formula; symmetry; system; functional; result
NbMoCo10; P312; at 1.5 GPa; r²SCAN; atomic volume 11 Å^3/atom
Co7Ni; Fm-3m; -; PBEsol+SOC; "D(E) averaged from about 0.2 eV below to about 0.2 eV above EF 1.179 states/eV per atom; maximum spin magnetic moment on a single atom 1.641 μB; largest absolute orbital contribution to an atom's magnetic moment 0.074 μB"
WAu3; Pmmn; -; HSE; atomic volume 17 Å^3/atom
Ti2NbCo8Al; Fmmm; +2% (001) biaxial strain, out-of-plane dimension fixed; r²SCAN; "average distance from each atom to its closest neighbor 2.500 Å; minimum first-shell distance around Nb 2.467 Å; longest Nb–X distance (X = first-shell neighbor) 2.782 Å"
TiSn3SSe7; P3m1; (0001) biaxial strain, ε = +0.75%; HSE06+D3; calculated band gap 0.8 eV
Pd3PtCu4; Im-3m; -; r²SCAN; "unit-cell edge length a 5.964 Å; mass density 12.03 g/cm^3; average distance from each atom to its closest neighbor 2.582 Å"
Cd4Ag4Bi3Sb; I4mm; lattice parameters set to Mg4Ag4Bi3Sb values; GGA-PBEsol; bulk elastic modulus 72 GPa
TiWMoCo; Imm2; -; GGA-PBEsol; calculated band gap 0.0 eV